DFT results

Within PET-OMat-S (machine-learned potential), HfZr2Fe [P4/mmm] is found to have a lowest Γ-point phonon frequency excluding acoustic modes (imaginary reported as negative) of 91.97 cm-1.

A 2D sheet of GeSb2Se4 was studied in DFT (PBE) (remark: doubtful), where its E_vac − E_CBM equals 5.6 eV.